When Heusler Mn2VGa in Fm-3m is calculated with revTPSS, the formation enthalpy is -0.31 eV/atom.